Calculated properties

Task: estimate the DFT (PBEsol) result for Gd3Na2InS6 (C2/m).
Answer: transverse speed of sound in a polycrystal 2.321 km/s and elastic Debye temperature 267.5 K

Q: What does Stillinger-Weber (force field) give for ZnHgSe2 (Cmmm)?
A: The transverse speed of sound in a polycrystal is 1.755 km/s and the elastic Debye temperature is 194.3 K.

Task: estimate the SevenNet-l3i5 (machine-learned potential) result for Zr3PbO8 (C222).
Answer: transverse speed of sound in a polycrystal 2.377 km/s and elastic Debye temperature 323.3 K

Task: estimate the hybrid DFT (HSE06) result for BaSr2S3 (Immm).
Answer: transverse speed of sound in a polycrystal 2.818 km/s and elastic Debye temperature 301.6 K

Q: What does DFT (PBEsol) give for MgTiZnGa (Pmmm)?
A: The transverse speed of sound in a polycrystal is 3.367 km/s and the elastic Debye temperature is 442.9 K.

Task: estimate the DFT (PBEsol) result for Li2CaI4 (C2/m).
Answer: transverse speed of sound in a polycrystal 1.168 km/s and elastic Debye temperature 118.8 K

Task: estimate the DFT (PBEsol) result for Tl2SrPb2Se4 (C2/m).
Answer: transverse speed of sound in a polycrystal 0.966 km/s and elastic Debye temperature 103.6 K

Task: estimate the DFT (r2SCAN) result for AuVO3 (Cm).
Answer: transverse speed of sound in a polycrystal 1.826 km/s and elastic Debye temperature 243.8 K

Task: estimate the PET-MAD-S 1.6 (machine-learned potential) result for Ta4NbW (C2/m).
Answer: transverse speed of sound in a polycrystal 1.581 km/s and elastic Debye temperature 203.6 K

Task: estimate the SevenNet-l3i5 (machine-learned potential) result for BaSr2CaS4 (Cmmm).
Answer: transverse speed of sound in a polycrystal 2.704 km/s and elastic Debye temperature 294.7 K

Task: estimate the DFT (PBEsol) result for Ca4NPTe (Cmcm).
Answer: transverse speed of sound in a polycrystal 3.278 km/s and elastic Debye temperature 377.8 K

Q: What does DFT (PBEsol) give for Ta3Co2In3 (P-62m)?
A: The transverse speed of sound in a polycrystal is 2.466 km/s and the elastic Debye temperature is 321.1 K.

Task: estimate the PET-OMat-S (machine-learned potential) result for W2Ru3PtNi2 (Fmmm).
Answer: transverse speed of sound in a polycrystal 2.986 km/s and elastic Debye temperature 413.6 K

Task: estimate the SevenNet-0 (machine-learned potential) result for YTl2BiSe3S (Pm).
Answer: transverse speed of sound in a polycrystal 1.454 km/s and elastic Debye temperature 156.8 K

Q: What does DFT (PBEsol) give for LuGa2N3 (Imm2)?
A: The transverse speed of sound in a polycrystal is 2.711 km/s and the elastic Debye temperature is 386.5 K.

Q: What does SevenNet-l3i5 (machine-learned potential) give for La3Y2Ta2O12 (Cm)?
A: The transverse speed of sound in a polycrystal is 2.856 km/s and the elastic Debye temperature is 386.8 K.

Q: What does PET-OMAD-S+D3(BJ) (machine-learned potential) give for Si2SeS3 (C2)?
A: The transverse speed of sound in a polycrystal is 2.597 km/s and the elastic Debye temperature is 309.8 K.

Task: estimate the PET-OMAD-S (machine-learned potential) result for AgZnVS2O2 (C2).
Answer: transverse speed of sound in a polycrystal 1.704 km/s and elastic Debye temperature 215.5 K

Task: estimate the DFT (PBEsol) result for Mg2CoPtCu4 (I4/mmm) (remark: not the ground state).
Answer: transverse speed of sound in a polycrystal 2.646 km/s and elastic Debye temperature 375.1 K

Task: estimate the hybrid DFT (HSE06) result for TaNbP2O10 (Amm2).
Answer: transverse speed of sound in a polycrystal 3.104 km/s and elastic Debye temperature 437.8 K

Task: estimate the DFT (PBEsol) result for RbKPdBr2Cl2 (P2/m).
Answer: transverse speed of sound in a polycrystal 1.456 km/s and elastic Debye temperature 151.6 K

Q: What does hybrid DFT (HSE06) give for Hf2AlN (Immm)?
A: The transverse speed of sound in a polycrystal is 3.008 km/s and the elastic Debye temperature is 396.6 K.

Q: What does DFT (PBEsol) give for Ni3RhSi8 (Pm-3m)?
A: The transverse speed of sound in a polycrystal is 3.510 km/s and the elastic Debye temperature is 493.0 K.

Task: estimate the DFT (PBEsol) result for GeSnSSe (Cm).
Answer: transverse speed of sound in a polycrystal 1.992 km/s and elastic Debye temperature 231.6 K

Q: What does DFT (PBEsol) give for Be2Al2Si2P3N3 (P1)?
A: The transverse speed of sound in a polycrystal is 5.172 km/s and the elastic Debye temperature is 736.5 K.

Q: What does DFT (PBEsol) give for Ba2AgAuO4 (C2/m)?
A: The transverse speed of sound in a polycrystal is 1.848 km/s and the elastic Debye temperature is 238.5 K.

Task: estimate the SevenNet-0 (machine-learned potential) result for V2Ag5Au3 (Amm2) (remark: doubtful: it relaxed to a cell whose proportions differ from the given one's by over 8%).
Answer: transverse speed of sound in a polycrystal 1.488 km/s and elastic Debye temperature 194.9 K

Q: What does DFT (PBEsol) give for Tl2SnPbS3 (Cm)?
A: The transverse speed of sound in a polycrystal is 1.489 km/s and the elastic Debye temperature is 165.7 K.

Q: What does DFT (PBEsol) give for Li3Sc3Ag3AlGa2 (Imm2)?
A: The transverse speed of sound in a polycrystal is 2.976 km/s and the elastic Debye temperature is 388.8 K.

Q: What does DFT (PBEsol) give for BaAu2SiO3Se (P1)?
A: The transverse speed of sound in a polycrystal is 1.376 km/s and the elastic Debye temperature is 172.0 K.

Q: What does DFT (LDA) give for Cs2TlCl3 (Immm)?
A: The transverse speed of sound in a polycrystal is 1.385 km/s and the elastic Debye temperature is 140.6 K.

Task: estimate the PET-OMat-S (machine-learned potential) result for Zr3HfTi2Ge2Si (Amm2).
Answer: transverse speed of sound in a polycrystal 3.110 km/s and elastic Debye temperature 388.4 K